Formula, System, Functional, Remark, Defect level (+1/-1) above E_V of 4H-SiC [eV], +1/-1 transition level below the CBM of 4H-SiC [eV], Thermodynamic charge-state transition energy (+1/-1) measured from the valence band top of amorphous SiO2 [eV], "Separation between the amorphous SiO2 conduction-band edge and the +1/-1 trap level, E_C − E_t [eV]"
hydrogen interstitial near the interface of nitrided SiO2 on polar 4H-SiC surfaces, "1.2 Å into the amorphous SiO2 from interface 2, the C face, (000-1), of 4H-SiC against nitrided SiO2, bonded to 1 N at charge +1, bonded to 1 O at charge -1", hybrid DFT (HSE06), "one site in one model; the H stays a proton, with its electrons on the stack's own atoms; its depth differs with its charge; this method missed its lab check", 2.13, 1.01, 4.41, 3.07